Computed values

With r2SCAN+rVV10//rev-vdW-DF2, we obtain for the reaction CH2C(CH)CH2* → CH2C(C)CH2* + H* on Mo(111) (remark: the same calculation in rev-vdW-DF2 missed its lab check) a forward activation barrier from the adsorbed reactant of 0.32 eV.

Calculations on the H-transfer step from adsorbed CH$_3$CH$_2$CH$_2$CH$_2$ to the Ru(0001) surface, CH$_3$CH$_2$CH$_2$CH$_2$* → CH$_3$CH$_2$CHCH$_2$* + H* with RPBE//rev-vdW-DF2 yield a forward activation barrier from the adsorbed reactant of 0.23 eV.

Calculations on the dissociation of adsorbed C$_6$H$_6$ into adsorbed cyclo[CCHCHCHCHCH] and adsorbed H on Rh(111) with r2SCAN+rVV10//rev-vdW-DF2 (remark: the same calculation in rev-vdW-DF2 missed its lab check; the slab's lower magnetic state isn't used) yield a forward activation barrier from the adsorbed reactant of 1.11 eV and a transition-state energy referenced to the vapour-phase reactant of -1.70 eV.

With optB88-vdW//rev-vdW-DF2, we obtain for the reaction Ir(EtCp)(CO)2* → Ir(CO)2* + (EtCp)* on Ir(111) (remark: the same calculation in rev-vdW-DF2 missed its lab check) a forward activation barrier from the adsorbed reactant of 0.43 eV and a transition-state energy referenced to the vapour-phase reactant of -3.14 eV.